Computed values

Formula, Space group, System, Method, Remark, Result, experimental value
NaLaTi2O6, #123, -, revTPSS, doubtful, hole effective mass (harmonic mean over directions) 1.200 m_e, -
VRh7, #187, -, PBEsol, -, volume per atom 13 Å^3/atom, -
4H-SiC, -, -, PBEsol, -, hole effective mass (harmonic mean over directions) 0.617 m_e, "hole mass 1 m_e (4H, density-of-states)"
Nb3CrC3, #160, "+1.5% biaxial strain in the (0001) plane, other dimensions held", PET-MAD-S 1.6 (machine-learned potential), -, E(ε) − E(0) 9.396 meV/atom; average in-plane stress (tensile positive) 8.367 GPa, -